Simulation summary

amorphous indium-gallium oxide (1:1 In:Ga), O atom (bonded to 3 In and 1 Ga at 1.89 to 2.49 Å), pristine structure from quench run 7
functional: r²SCAN with semicore states
remark: such values missed their lab check; a learned potential made the glass
¹⁷O NMR quadrupolar coupling parameter C_Q: -2.27 MHz

Cl adatom on Al(100)
functional: transition-state theory on r²SCAN+rVV10
remark: this method missed its lab check on barriers; only a scale, as the barrier is under 3 kT
adatom hop rate per path along the easy diffusion direction at 25 °C: 4.1e+11 s⁻¹
adatom hop rate per path along the easy diffusion direction at 100 °C: 6e+11 s⁻¹
adatom hop rate per path along the easy diffusion direction at 250 °C: 9.4e+11 s⁻¹
adatom hop rate per path along the easy diffusion direction at 400 °C: 1.2e+12 s⁻¹

zinc-blende ZnSe (F-43m), vacancy of Se next to a vacancy of Se, charge +2, atom: Zn with 2 Zn at 2.57 to 3.28 Å and 2 Se at 2.58 to 2.75 Å, part of the defect
functional: HSE06 ΔSCF on r²SCAN geometries
remark: such values missed their lab check, which had only other elements
Zn 2p XPS chemical shift relative to the defect-free host: 0.78 eV

the gas-phase protolysis NbCp(CO)4 + N2H4 → Nb(NH2NH)(CO)4 + CpH
functional: PW6B95-D3(BJ)//ωB97X-D3(BJ)
remark: the same calculation in ωB97M-V missed its lab check on transition metals' reaction enthalpies
Δ_rH(298 K): 144.2 kJ/mol

polar orthorhombic (Pca21) ZrO2 with La on 3.12% of the cation sites and H on 1.56% of the anion sites, stress-free, one quasi-random Zr31LaO63H cell, uniform polarization reversal with oxygen crossing the cation planes, through Pbcm
functional: r²SCAN+rVV10
remark: this method missed its lab check; real films switch at far lower fields
ideal coercive field from the steepest point of the switching energy profile, forward: 13.5 MV/cm
intrinsic coercive field from max. dE/dP along the path, backward switching: 13.6 MV/cm

gas-phase silylation Ni(tmeda)Cl2 + SiHCl3 → Ni(SiCl3)(tmeda)Cl + HCl, tmeda: tetramethylethylenediamine
functional: PW6B95-D3(BJ)//ωB97X-D3(BJ)
remark: not checked against measurements; a ground state's spin is unsure
Δ_rH(298 K): 86.2 kJ/mol

amorphous gallium-zinc oxide (1:2 Ga:Zn), O atom (bonded to 4 Zn; to 1 Ga and 3 Zn without the defect; 3.96 Å from the defect) at interstitial H (charge -1; as a hydroxyl; nearest metals Ga at 2.3 Å, Ga at 2.5 Å, Ga at 2.5 Å, Zn at 3.0 Å and Zn at 3.5 Å)
functional: r2SCAN meta-GGA
remark: not checked against measurements; a learned potential made the glass; metals trap two of the electrons, and in HSE06 such forms are almost never as stable as charge +1; without the cell's charged background, about 0.2 eV higher per unit of positive charge; with the core hole its sign may differ
O 1s binding energy shift in the initial-state approximation, relative to the O mean in the pristine film: 0.03 eV
initial-state chemical shift of the O 1s XPS binding energy from the same atom's defect-free value: 0.05 eV

the reaction Pt(CH3)2(CO)2* → Pt(CH3)2(CO)* + CO* on Si-terminated PtSi(011) (axes b < a < c) precovered with 2.5 H per nm², 1.58 nm² cell
functional: harmonic transition-state theory on optB88-vdW//rev-vdW-DF2
remark: the same calculation in rev-vdW-DF2 missed its lab check on clean surfaces' barriers; only an estimate, as no saddle converged; may be too fast, as any rise to the separated fragments isn't counted
log10 of the reactive uptake coefficient at 300 °C, excluding site blocking by the layer: 0.0

amorphous Ga-Zn oxide (Ga:Zn = 5:1), Zn atom (neighbours O at 1.93, 1.99, 2.00, 2.18 and 2.33 Å; nearest metal Ga at 2.97 Å; 5.13 Å from the defect) at an O vacancy (charge +1; the missing O was bonded to 3 Ga; nearest metals Ga at 1.9 Å, Ga at 2.1 Å, Ga at 2.9 Å, Ga at 3.0 Å and Zn at 3.5 Å)
functional: HSE06 on r²SCAN geometries
remark: a learned potential made the glass; this form is never the stable one in HSE06
local s spin magnetization inside the PAW sphere: 0.003 electrons
l = 1 projected spin population in the atom's PAW augmentation sphere: 0.002 electrons
n_d↑ − n_d↓ in the atom's PAW sphere: 0.001 electrons

amorphous SiO2 film with TiN(001) top and bottom electrodes and 1.7 × 10¹⁴ cm⁻² of extra oxygen, added O atom (bonded to 5 Ti at 2.12 to 2.29 Å; in the electrode's outer plane) at O on N's site (in the electrode's outer plane) in a stack
functional: PBEsol ΔSCF on r²SCAN geometries
remark: atoms' shifts narrowly missed their lab check; one small model of the interface; the oxide's binding energies are probably too high
O 1s XPS peak position in binding energy (E_F = 0, calibrated to one measured peak): 530.78 eV

a shorted capacitor of polar (Pca21) Hf0.5Zr0.5O2 (001) between Ta-ended TaN(111) electrodes, 8 cation planes thick, ordered alloy, rock-salt TaN strained to fit the film, abrupt single-domain model, polarization counted from cubic fluorite, with 1 O removed for each outermost cation at its top interface, polarized away from the top interface
functional: r²SCAN+rVV10
remark: not checked against measurements
normal component of the electric field within the film (negative if directed against the polarisation): 1.8 MV/cm

the reaction 3 MoH2Cp2(g) + 2 Si2Cl6(g) + 12 H2(g) → Mo3Si(s) + 3 SiCl4(g) + 15 C2H4(g)
functional: optB88-vdW//rev-vdW-DF2
remark: this method missed its lab check, putting depositions too far uphill
reaction energy without zero-point or thermal corrections: -1.75 eV
reaction free energy at 200 °C with each gas at 1 bar: -2.88 eV
reaction free energy at 300 °C with each gas at 1 bar: -3.50 eV
reaction free energy at 400 °C with each gas at 1 bar: -4.06 eV

bare (111)-oriented platinum surface, ordered monolayer of the alkyne C6H10 (R-C≡CH → RCC* + ½ H2, R = butyl), grafting density 4.28 molecules/nm², 2 per simulation cell
functional: rev-vdW-DF2
remark: this kind of calculation missed its lab check; includes a rearrangement of the surface
monolayer height, measured from the uncoated surface's highest atom to the molecules' highest atom with H omitted: 6.3 angstrom

amorphous indium-gallium oxide (1:2 In:Ga), O atom (bonded to 1 In and 2 Ga; 3.24 Å from the defect) at an O vacancy (charge 0; the missing O was bonded to 1 In and 2 Ga; nearest metals In at 1.7 Å, Ga at 1.8 Å, Ga at 2.8 Å, Ga at 3.1 Å and In at 3.3 Å)
functional: HSE06 on r²SCAN geometries
remark: such values missed their lab check; a learned potential made the glass; includes a lasting rearrangement of the glass
¹⁷O NMR quadrupolar coupling parameter C_Q: 5.30 MHz

otherwise H-terminated Ge(110), reaction F* + H* → HF(g) (recombinative desorption) at two bonded surface atoms (Ge-F and Sn-H), slab model with a 1.36 nm² lateral cell
functional: transition-state theory on rev-vdW-DF2//r²SCAN+rVV10
remark: r2SCAN+rVV10 missed its lab check on barriers
lg(k/s⁻¹) at 300 °C: -1.6
lg(k/s⁻¹) at 400 °C: 0.6
lg(k/s⁻¹) at 500 °C: 2.2

W-for-Ni substitution at the coincidence-type interphase boundary between (110)-oriented NiAl and (0001)-oriented Ru, most stable site, one solute atom per 0.93 nm², matched at 8:15 surface cells, rotated by 30°, Ru strained by -0.2% and -2.2%
functional: r2SCAN meta-GGA
remark: an idealized interface, with no sites tried inside the Ru
d_min(W-Ru) at the W solute: 2.36 angstrom
d_min(W-Ni) at the W solute: 2.52 angstrom
d_min(W-Al) at the W solute: 2.62 angstrom
Bader charge of the W solute: -0.98 e
local magnetic moment of the W solute from Hirshfeld analysis: 0.00 Bohr magnetons
atomic volume of the W solute (Voronoi): 13.8 Å³

transition state of the gas-phase ligand exchange Co(tmeda)Cl2 + SiH2I2 → Co(tmeda)ClI + SiH2ClI, quartet path; tmeda: tetramethylethylenediamine
functional: ωB97X-D3(BJ)
d(Co–Cl) of the breaking bond: 2.48 angstrom
Mayer bond order (MBO) of the Co–Cl bond being broken: 0.40
d(Si–I) of the breaking bond: 2.69 angstrom
Mayer bond order (MBO) of the Si–I bond being broken: 0.69
length of the forming Co–I bond: 2.65 angstrom
MBO(Co···I) for the bond being formed: 0.60

diffusion of the interstitial B along the Σ3 (111)[1-10] symmetric tilt grain boundary in CsCl-type NiAl
functional: RPBE
remark: not checked against measurements
migration energy along [1-10]: 0.26 eV
migration energy along [11-2]: 0.26 eV
lowest-direction migration energy relative to bulk: 0.09 eV
migration barrier in the easiest direction minus the bulk's, plus the segregation energy: -1.08 eV

protonolysis reaction GeH3F(g) + HF(g) → GeH2F2(g) + H2(g)
functional: PBE0-D3(BJ)//ωB97X-D3(BJ)
Δ_rH(298 K): -53.6 kJ/mol

TaP (tantalum phosphide) (I41md), isolated 3.04 nm thick (112) slab, 28 atomic planes, asymmetric terminations, upper face ending in Ta, 300 K, conduction in the [1-10] direction, site-projected within atomic spheres
functional: r2SCAN meta-GGA
remark: magnetic here, unlike the bulk, perhaps spuriously; functionals differ widely on its moments
proportion of the total ballistic conductance G_bal in atomic plane 7 from the top (a plane of tantalum): 3.8 %
proportion of the total ballistic conductance G_bal in atomic plane 8 from the top (a plane of phosphorus): 0.3 %
proportion of the total ballistic conductance G_bal in atomic plane 9 from the top (a plane of tantalum): 3.2 %
proportion of the total ballistic conductance G_bal in atomic plane 10 from the top (a plane of phosphorus): 0.1 %
proportion of the total ballistic conductance G_bal in atomic plane 11 from the top (a plane of tantalum): 2.5 %
proportion of the total ballistic conductance G_bal in atomic plane 12 from the top (a plane of phosphorus): 0.1 %

diffusion of copper along the Σ3 (112)[1-10] symmetrical tilt grain boundary in face-centered cubic iridium
functional: DFT (PBEsol)
remark: the same calculation in r2SCAN missed its lab check; may depend on the cell's width
barrier to copper migration by an interstitial or interstitialcy mechanism along [11-1]: 2.62 eV

the reaction Al(CH3CH(CH2)CH3)3I* + Cu* → Al(CH3CH(CH2)CH3)2I* + Cu(CH3CH(CH2)CH3)* on Al/Cu-terminated η2-CuAl(001) (axes b < c < a)
functional: r²SCAN+rVV10//rev-vdW-DF2
remark: the same calculation in rev-vdW-DF2 missed its lab check; DFT didn't follow the whole path
transition-state energy relative to the separately adsorbed reactants: 0.36 eV

clean monoclinic WO3(001) surface, etch step HF(g) → F (on 1 W) + H (on 1 O) (HF splitting its H-F bond, starting over W and O), periodic surface cell, 1.08 nm² in area
functional: r²SCAN+rVV10
lower limit of the imaginary vibrational frequency at the transition state: 284 cm⁻¹

C (Fd-3m), N on C's site, net spin 0 μB at charge +1 and 1 μB at charge 0
functional: DD-r²SCAN
(+/0) defect level above the top of the valence band: 3.43 eV
(+/0) defect level below the bottom of the conduction band: 2.16 eV
measured: C (diamond, Fd-3m): defect level below the conduction band 1.7 eV (for N, donor, deep level), defect level below the conduction band 1.7 eV (for N, deep donor)